With DFT-PBEsol, we obtain for Ga2BP3 in P3m1 a S-wave velocity of the polycrystalline material of 4.075 km s⁻¹ and a θ_D from the mean sound velocity of 521.2 K.
Calculations on a (11-20) film of AcNaTe2 (parent-cubic {110} orientation, with a thickness of about 9 Å) with DFT-HSE06 yield a valence band maximum below the vacuum level of 4.9 eV.
Calculations on Si-site As in rhombohedral Sc2SiTe in R-3m (1 out of 7) with r2SCAN+D3(BJ) yield a ΔE_sub of -2.1 eV.
Calculations on a neutral Ba vacancy defect (18-fold site) in hexagonal Ba3Ga2In3 in P63/mmc (vs. pure elements, 32 atoms/cell) with PET-OMAD-S (machine-learned potential) yield a formation enthalpy of 1.5 eV.
Calculations on C-site Si in anti-CdI2-type tantalum hemicarbide (1 out of 9) with DFT-PBEsol yield a near-Fermi-level density of states (DOS, window half-width ≈ 0.4 eV) of 0.354 states/eV per atom.
Calculations on Tl-site Mg in monoclinic Hg3Se4Tl2 in C2/c (1 out of 8) with DFT-r2SCAN yield an average distance from the dopant site to its 3 nearest neighbors of 2.602 Å and a change in average atomic volume of 0.788 %.
Calculations on the (11-20) surface plane of rhombohedral CdHgS2 in R3m (thickness t = 8.3 Å) with SCAN yield an E_vac − E_CBM of 4.6 eV.
With WC, we obtain for tetragonal CaSe4Sr in P4/nbm (remark: doubtful: it includes the strain energy of another functional's geometry) a ΔH_f of -1.3 eV/atom.
Calculations on Ta-site Ti in tetragonal AuIr2Ta2 in P4/mbm (12.5% Ti-doped) with vdW-DF3-opt2 yield a near-Fermi-level density of states (DOS, window half-width ≈ 0.4 eV) of 0.618 states/eV per atom.
With DFT-PBEsol, we obtain for the (100) surface plane of monoclinic Au3Cu4Rh in C2/m (thickness t = 4.0 Å) a surface energy of 1.7 J/m².
Calculations on the (010) surface plane of monoclinic Ca3Cu4Si2 in C2/m (thickness t = 4.0 Å) with DFT-HSE06 yield a calculated E_g of 0.0 eV.
With rVV10, we obtain for a sheet of monoclinic gallium monochloride (GaCl) in C2/m (1 layer thick) a valence band maximum below the vacuum level of 5.0 eV.
With SOGGA, we obtain for a neutral Pd vacancy defect (next to 2 Pd and 10 Pt) in orthorhombic Pd3Pt4 in Immm (35-atom cell, Pd-rich growth conditions) (remark: doubtful: it includes the strain energy of another functional's geometry) a formation enthalpy of 1.7 eV.
With DFT-r2SCAN, we obtain for P substituting for Te (site 2 of 7) in Sn3Ge5SeTe7 in P1 (1 in 14) (remark: doubtful: it includes the strain energy of another functional's geometry) a ΔE_sub of 0.5 eV.
Calculations on Hg-site Ag (next to 4 Te) in tetragonal Hg4STe3 in P-4m2 (1 out of 16) with DFT-r2SCAN yield an a of 4.545 Å, a c lattice constant of 12.70 Å, an average distance from the dopant site to its 4 nearest neighbors of 2.750 Å and a change in average atomic volume of -1.005 %.
With HSE06+D3(BJ), we obtain for O substituting for F (site 1 of 2) in MgMoF6 in C2/m (1 in 24) a calculated maximum bandgap in the neighbourhood of the Fermi energy of 2.876 eV, a calculated energy gap between occupied and unoccupied states of 2.282 eV, a total spin moment per cell of 7 μ_B and a maximum atom-resolved spin moment of 1.278 μ_B.
Calculations on monoclinic Cu3Ni in C2/m with HISS yield a near-Fermi-level density of states (DOS, window half-width ≈ 0.4 eV) of 0.218 states/eV per atom.
Calculations on Pb-site Ge (site 2 of 2) in rhombohedral AcFeO6Pb2 in R3 (1 out of 6) with DFT-HSE06 yield a calculated maximum bandgap in the neighbourhood of the Fermi energy of 1.634 eV, a calculated energy gap between occupied and unoccupied states of 1.634 eV, a total spin moment per cell of 15 μ_B and a maximum atom-resolved spin moment of 4.208 μ_B.
Calculations on orthorhombic CFe2PSc in Cmcm with PET-OMat-S (machine-learned potential) yield a VRH shear modulus G of 101.0 GPa, a polycrystalline Young's modulus (Hill) of 260.6 GPa, a ν_H of 0.290, a longitudinal wave velocity of the polycrystalline aggregate of 7.771 km s⁻¹, a S-wave velocity of the polycrystalline material of 4.227 km s⁻¹ and a θ_D from the mean sound velocity of 617.9 K.
Calculations on Sb-site Sn (next to 3 K and 8 Rb) in hexagonal KNaRb4Sb2 in P-6m2 (1 out of 8) with MS0 yield a total spin moment per cell of 1.003 μ_B and a maximum atom-resolved spin moment of 0.307 μ_B.
Calculations on a neutral interstitial H atom in monoclinic AgAsGeO5 in C2/c (vs. pure elements, 32 atoms/cell) with DFT-r2SCAN yield a formation enthalpy of 1.0 eV.
Calculations on the (111) surface plane of cubic BMn2Rh6 in Fm-3m (thickness t = 13.4 Å) with DFT-r2SCAN yield a surface energy of 2.1 J/m².
With TM, we obtain for the (100) surface of Ti2PdNi2 in P4/mbm (13.5 Å film) a near-Fermi-level density of states (DOS, window half-width ≈ 0.2 eV) of 0.744 states/eV per atom.
Calculations on the (101) surface plane of tetragonal Au2Ti in I4/mmm (thickness t = 15.8 Å) with PBEsol+DMFT yield a largest paramagnetic-state d-shell local moment at long times of 0.506 μ_B, a largest instantaneous d-electron local moment of 1.706 μ_B and a quasiparticle mass enhancement factor m*/m_b of 1.444.
Calculations on the (100) surface plane of orthorhombic NbO8Ti2V in Imm2 (thickness t = 9.8 Å) with DFT-PBEsol yield a near-Fermi-level density of states (DOS, window half-width ≈ 0.2 eV) of 0.304 states/eV per atom, a spin polarization ratio near the Fermi energy of 71.07 % and a maximum atom-resolved spin moment of 1.602 μ_B.
Calculations on N-site F in tetragonal NNb8 in P42/mnm (1 out of 4) with DFT-r2SCAN yield a near-Fermi-level density of states (DOS, window half-width ≈ 0.4 eV) of 0.830 states/eV per atom.
Calculations on Cu substituting for Au in LaAuSi in P63/mmc (12.5% Cu) with HSE12s+SOC yield a near-Fermi-level density of states (DOS, window half-width ≈ 0.4 eV) of 0.431 states/eV per atom.
With DFT-r2SCAN, we obtain for orthorhombic Bi2Cu2S4SeSr2Te in Amm2 (remark: doubtful: the cell and its end members may not have kept one structure) a mixing enthalpy with respect to Cmcm SrBiCuS2Se and Cmcm SrBiCuS2Te of 5.532 meV/atom.
With DFT-HSE06, we obtain for orthorhombic BaBi4Ca4S2Sr3 in Amm2 a ΔH_f of -1.4 eV/atom.
With DFT-PBEsol, we obtain for orthorhombic Mg3N3W in Cmcm a θ_D from the mean sound velocity of 561.1 K.
With HSE12s+SOC, we obtain for the (100) surface plane of tetragonal MoNbO4 in I-4m2 (thickness t = 6.0 Å) an E_vac − E_F of 3.9 eV.
Calculations on a neutral S-on-Ge antisite in AgRhGeS4 in Imma (28-atom cell) with DFT-r2SCAN yield a mean radial displacement of the defect's first coordination shell (positive outward) of 0.024 Å and a largest displacement of a host atom of 0.048 Å.